SiO2 (amorphous), one NH3 molecule, at one cell's bottleneck, in a ring of 9 Si and 9 O atoms, centred 2.17 Å from the nearest atom of the undisturbed glass, closest contact H to O 2.05 Å, at the transition state
functional: r2SCAN+rVV10
remark: a learned potential made the glass
harmonic wavenumber of the guest with the glass held still (7th highest mode): 580 cm-1
harmonic wavenumber of the guest with the glass held still (8th highest mode): 520 cm-1
harmonic wavenumber of the guest with the glass held still (9th highest mode): 320 cm-1
harmonic wavenumber of the guest with the glass held still (10th highest mode): 290 cm-1
harmonic wavenumber of the guest with the glass held still (11th highest mode): 260 cm-1

amorphous hydrogenated carbon (a-C:H) containing 36 at.% hydrogen (C96H54 model), one NO molecule, at one cell's lowest site, centred 2.57 Å from the nearest atom of the undisturbed glass, closest contact O to H 2.45 Å, at rest
functional: r2SCAN+rVV10
remark: the glass is a bond-switching model; the search can miss sites where the gas takes an electron or reacts
harmonic wavenumber of the guest with the glass held still (highest mode): 1840 cm-1
harmonic wavenumber of the guest with the glass held still (2nd highest mode): 190 cm-1
harmonic wavenumber of the guest with the glass held still (3rd highest mode): 90 cm-1
harmonic wavenumber of the guest with the glass held still (4th highest mode): 90 cm-1
harmonic wavenumber of the guest with the glass held still (5th highest mode): 70 cm-1
harmonic wavenumber of the guest with the glass held still (6th highest mode): 60 cm-1

amorphous Si28B6P4O75 (BPSG, 3 B : 2 P : 14 Si), one He atom, at one cell's lowest site, centred 2.92 Å from the nearest atom of the undisturbed glass, closest contact He to O 2.94 Å, at rest
functional: r2SCAN+rVV10
remark: the glass is a bond-switching model
harmonic wavenumber of the guest with the glass held still (highest mode): 130 cm-1
harmonic wavenumber of the guest with the glass held still (2nd highest mode): 70 cm-1

methyl-terminated OSG (SiCOH) with Me/Si ≈ 0.67 (Si27C18O45H54 cell), one N2 molecule, at one cell's bottleneck, centred 2.03 Å from the nearest atom of the undisturbed glass, closest contact N to H 2.57 Å, at the transition state
functional: r2SCAN+rVV10
remark: the glass is a bond-switching model; what the saddle joins is unconfirmed; one of the path's saddles is unconfirmed, so the barrier may be too low; the top is approximate, as no saddle converged
harmonic wavenumber of the guest with the glass held still (highest mode): 2490 cm-1
harmonic wavenumber of the guest with the glass held still (2nd highest mode): 150 cm-1
harmonic wavenumber of the guest with the glass held still (3rd highest mode): 110 cm-1
harmonic wavenumber of the guest with the glass held still (4th highest mode): 80 cm-1
harmonic wavenumber of the guest with the glass held still (5th highest mode): 70 cm-1

amorphous SiOCN with 11% H (modelled as Si40O40N18C10H14), one CO2 molecule, at one cell's lowest site, centred 3.1 Å from the nearest atom of the undisturbed glass, closest contact O to H 2.70 Å, at rest
functional: r2SCAN+rVV10
remark: the glass is a bond-switching model; for the intact gas, which may also react with the glass
harmonic wavenumber of the guest with the glass held still (7th highest mode): 60 cm-1
harmonic wavenumber of the guest with the glass held still (8th highest mode): 50 cm-1
harmonic wavenumber of the guest with the glass held still (9th highest mode): 40 cm-1

hydrogen-free silicon oxycarbide glass with 9 atomic percent carbon (simulated as Si42C10O64), one CH4 molecule, at one cell's bottleneck, in a ring of 10 Si, 1 C and 9 O atoms, centred 2.34 Å from the nearest atom of the undisturbed glass, closest contact H to O 2.04 Å, at the transition state
functional: r2SCAN+rVV10
remark: the glass is a bond-switching model
harmonic wavenumber of the guest with the glass held still (13th highest mode): 290 cm-1
harmonic wavenumber of the guest with the glass held still (14th highest mode): 230 cm-1